First-principles data

compound  space group  theory  result
LaMg3Ni intermetallic  No. 11  r2SCAN  interband ε2 (3 eV) 11; interband ε2 (5 eV) 3.6
Ag5Ga3 intermetallic  No. 71  r2SCAN  interband ε2 (3 eV) 10; interband ε2 (5 eV) 3.4
LaRhAs (lanthanum rhodium arsenide)  No. 194  r2SCAN  interband ε2 (0.5 eV) 32; interband ε2 (0.75 eV) 24; interband ε2 (1 eV) 21; interband ε2 (1.25 eV) 19; interband ε2 (1.5 eV) 15; interband ε2 (2 eV) 12
CaRhGa2 intermetallic  No. 62  r2SCAN  interband ε2 (3 eV) 13; interband ε2 (5 eV) 6.4